{"compound": "rhombohedral perovskite GaLaO3", "system": "(11-20) facet, d_slab = 11.2 Å", "method": "GGA-PBE", "E_vac − E_CBM [eV]": 3.5}
{"compound": "Sc3AlN4", "space_group": "C2/m", "system": "(010) surface, 7.8 Å film", "method": "r²SCAN", "E_vac − E_CBM [eV]": 2.6}
{"compound": "β-Ge3N4", "system": "(0001) facet, d_slab = 7.7 Å", "method": "GGA-PBE", "E_vac − E_CBM [eV]": 5.1}
{"compound": "SO6I2", "space_group": "C2/c", "system": "sheet, 1 layer", "method": "LDA", "E_vac − E_CBM [eV]": 5.5}
{"compound": "zinc-blende TiC", "space_group": "F-43m", "system": "(110) surface, 14.9 Å film", "method": "GGA-PBEsol", "E_vac − E_CBM [eV]": 3.4}
{"compound": "TiO2", "space_group": "Pnma, no. 62", "system": "(010) facet, d_slab = 9.4 Å", "method": "GGA-PBE", "E_vac − E_CBM [eV]": 4.4, "experiment": "TiO2 (rutile, P42/mnm): electron affinity 4 eV (single crystal, vacuum-reduced n-type, derived using Au work function 4.9 eV, Au Schottky barrier height)"}
{"compound": "cassiterite (SnO2)", "system": "(100) facet, d_slab = 11.9 Å", "method": "LDA", "E_vac − E_CBM [eV]": 6.9, "experiment": "SnO2 (P42/mnm): electron affinity 4.8 eV"}
{"compound": "α-Al2O3", "space_group": "R-3c, no. 167", "system": "(0001) facet, d_slab = 4.4 Å", "method": "GGA-PBE", "E_vac − E_CBM [eV]": 2.2, "experiment": "Al2O3 (phase not stated): electron affinity 1.92 eV"}
{"compound": "2H-SiC", "space_group": "P63mc", "system": "(10-10) surface, 16.0 Å film, hydrogen-capped", "method": "GGA-PBEsol", "E_vac − E_CBM [eV]": 2.6}
{"compound": "Sn2S3Se", "space_group": "Cm", "system": "sheet, 2 layers", "method": "PBE0@PBE", "remark": "doubtful", "E_vac − E_CBM [eV]": 4.6}
{"compound": "GaInS2", "space_group": "R3m, no. 160", "system": "isolated sheet, thickness 1 layer", "method": "vdW-DF", "remark": "doubtful", "E_vac − E_CBM [eV]": 4.4}
{"compound": "Ge3SSeTe", "space_group": "Cm", "system": "(010) surface, 5.9 Å film", "method": "HSE06@PBE", "E_vac − E_CBM [eV]": 4.0}
{"compound": "Ta2O5", "space_group": "C2/m", "system": "(001) surface, 10.3 Å film", "method": "GGA-PBEsol", "E_vac − E_CBM [eV]": 4.3, "experiment": "Ta2O5 (phase not stated): electron affinity 3.3 eV"}
{"compound": "Ga2AsP", "space_group": "Cm, no. 8", "system": "(010) facet, d_slab = 17.6 Å", "method": "HSE06@PBE", "E_vac − E_CBM [eV]": 3.6}
{"compound": "GeCrTe3", "space_group": "R-3, no. 148", "system": "isolated sheet, 2 monolayers", "method": "r2SCAN+rVV10", "E_vac − E_CBM [eV]": 4.6}
{"compound": "InBiO3", "space_group": "Pnma, no. 62", "system": "(100) facet, d_slab = 6.1 Å", "method": "GGA-PBE", "E_vac − E_CBM [eV]": 3.8}